Computed values

| Compound | System | Theory | Remark | log10[uptake rate on Mo(110) / uptake rate on Si3N4] at 150 °C | log10[uptake rate on Mo(110) / uptake rate on Si3N4] at 250 °C | log10[uptake rate on Mo(110) / uptake rate on Si3N4] at 350 °C |
|---|---|---|---|---|---|---|
| bare Mo(110) versus amorphous Si3N4 with 4.3 NH2 and 4.3 NH per nm² | initial uptake of bis(tert-butylimido)bis(dimethylamido)molybdenum after the inhibitor (dimethylamino)trimethylsilane (100 Pa; a layer with a one-molecule gap in each cell wherever it stays), precursor at 10 Pa | transition-state theory on r2SCAN+rVV10 (no better than guessing on published processes) | this method missed its lab check on sticking probabilities; first steps on ideal surfaces, not a film's selectivity; one patch of a glass that a learned potential made; the slab has a lower form; this approach missed its lab check on selectivity; uptake on Mo(110) may be too high | 4.6 | 5.5 | 6.0 |